Computed values

rutile titania in P42/mnm, -1% biaxial strain in the (001) plane by Buckingham (force field) -> energy relative to the unstrained cell 2.931 meV/atom, mean in-plane stress, positive in tension -4.708 GPa
HfZr3O8 in Pmm2, +2.4% uniaxial strain along [001], other dimensions held by PBEsol -> energy relative to the unstrained cell 5.285 meV/atom, uniaxial stress, positive in tension 6.722 GPa
NbTi3O8 in Pmm2, +4.5% biaxial strain in the (100) plane by MACE-MPA-0 (machine-learned potential) -> energy relative to the unstrained cell 34.39 meV/atom, mean in-plane stress, positive in tension 6.573 GPa
SiC (silicon carbide) in P3m1, +1.5% biaxial strain in the (0001) plane by PBE -> energy relative to the unstrained cell 8.169 meV/atom, mean in-plane stress, positive in tension 8.152 GPa
Hf3ZrO8 in I-42m, +2.4% biaxial strain in the (100) plane by PBE -> energy relative to the unstrained cell 11.48 meV/atom, mean in-plane stress, positive in tension 6.438 GPa
W2MoSi4Ge2 in C2, -2.4% biaxial strain in the (001) plane by LDA -> energy relative to the unstrained cell 21.89 meV/atom, mean in-plane stress, positive in tension -11.23 GPa
TiNbRu4IrAl3 in Amm2, -2.25% biaxial strain in the (100) plane, other dimensions held by PET-OMAD-S (machine-learned potential) -> energy relative to the unstrained cell 23.05 meV/atom, mean in-plane stress, positive in tension -12.46 GPa
Bi2Se in P-3m1, +2.4% uniaxial strain along [11-20] by GFN1-xTB (tight binding) (remark: doubtful: it relaxed to a cell whose proportions differ from the given one's by over 8%) -> energy relative to the unstrained cell -3.614 meV/atom, uniaxial stress, positive in tension 0.722 GPa
SnSe (tin monoselenide), 2D sheet, -1% biaxial strain in its plane by PET-OMat-S (machine-learned potential) -> energy relative to the unstrained cell 1.627 meV/atom, mean in-plane stress, positive in tension -0.572 N/m
SnGeO4 in P-3m1, +1% biaxial strain in the (0001) plane by LDA -> energy relative to the unstrained cell 3.086 meV/atom, mean in-plane stress, positive in tension 4.030 GPa
face-centered cubic platinum, +2.4% biaxial strain in the (111) plane, other dimensions held by GFN1-xTB (tight binding) -> energy relative to the unstrained cell 22.25 meV/atom, mean in-plane stress, positive in tension 7.822 GPa
SrSnO3 (strontium stannate) in Imma, -0.75% biaxial strain in the (001) plane by rigid-ion Morse (force field) -> energy relative to the unstrained cell 1.372 meV/atom, mean in-plane stress, positive in tension -2.229 GPa
CsKPtF6 in F-43m, +2% uniaxial strain along [111] by PET-MAD-S 1.6 (machine-learned potential) -> energy relative to the unstrained cell 0.445 meV/atom, uniaxial stress, positive in tension 0.372 GPa
GaInAsSb in P3m1, +1.5% biaxial strain in the (0001) plane by r2SCAN -> energy relative to the unstrained cell 4.593 meV/atom, mean in-plane stress, positive in tension 1.669 GPa
Ba2TiSnO6 in Fm-3m, -0.8% biaxial strain in the (001) plane by PBEsol -> energy relative to the unstrained cell 1.978 meV/atom, mean in-plane stress, positive in tension -2.749 GPa
YScAlN3 in C2/m, +2.4% uniaxial strain along [001], other dimensions held by MACE-MPA-0 (machine-learned potential) -> energy relative to the unstrained cell 5.288 meV/atom, uniaxial stress, positive in tension 5.589 GPa
CuAlNBr in I212121, +0.8% biaxial strain in the (001) plane by PBEsol -> energy relative to the unstrained cell 1.179 meV/atom, mean in-plane stress, positive in tension 1.498 GPa
PbSnSTe in Pmm2, +3% biaxial strain in the (001) plane, other dimensions held by MACE-MPA-0 (machine-learned potential) -> energy relative to the unstrained cell 13.84 meV/atom, mean in-plane stress, positive in tension 2.178 GPa
Co4Ag in C2, +2.25% shear strain between [100] and [010] by PET-OMat-S (machine-learned potential) -> energy relative to the unstrained cell 1.136 meV/atom, shear stress 1.300 GPa
rhombohedral Fe2S3O12, +2% biaxial strain in the (0001) plane, other dimensions held by MACE-MPA-0 (machine-learned potential) -> energy relative to the unstrained cell 3.271 meV/atom, mean in-plane stress, positive in tension 1.879 GPa
Mg2SnSiN4 in I-4, +1.5% uniaxial strain along [100] by PBE -> energy relative to the unstrained cell 1.058 meV/atom, uniaxial stress, positive in tension 2.111 GPa
InGaPAs in P3m1, +1% biaxial strain in the (11-20) plane, other dimensions held by PBEsol -> energy relative to the unstrained cell 2.278 meV/atom, mean in-plane stress, positive in tension 1.579 GPa
WCrO4 in P-421m, +1.5% biaxial strain in the (110) plane by PET-OMat-S (machine-learned potential) (remark: doubtful: it relaxed to a cell whose proportions differ from the given one's by over 8%) -> energy relative to the unstrained cell 7.820 meV/atom, mean in-plane stress, positive in tension 7.185 GPa
WTiO4 in Pmmm, +1.5% biaxial strain in the (100) plane by PET-OMAD-S (machine-learned potential) -> energy relative to the unstrained cell 6.223 meV/atom, mean in-plane stress, positive in tension 6.103 GPa